Simulation summary

r²SCAN gives Cr5Ir6V (space group Immm) an average Bader volume of V of 8.6 Å^3, an average Bader volume of Cr of 9.5 Å^3 and an average Bader volume of Ir of 17.9 Å^3.